First-principles data

compound; case; theory; remark; result
trifluoroacetylacetone (enol) adsorbed on bare NiSi(010), in the setting Pnma, whose b is the shortest axis; molecularly adsorbed at 0.89 per nm²; vdW-DF2; "the thin slab distorts; the surface is metastable, as it has a lower form"; shortest adsorbate–surface O–Si distance 1.71 angstrom
Si(nPr)(OMe)3 adsorbed on dried amorphous SiO2, with strained, exposed Si and 1.4 free OH per nm²; molecularly adsorbed at 0.69 per nm²; r2SCAN+rVV10; "one small patch, and a learned potential made the glass; the surface is metastable, as it has a lower form"; "shortest adsorbate–surface O–Si distance 1.75 angstrom; shortest adsorbate–surface Si–O distance 1.70 angstrom; largest Si-O bond length change, adsorbed minus free molecule 0.277 angstrom; largest C-O bond length change, adsorbed minus free molecule 0.027 angstrom"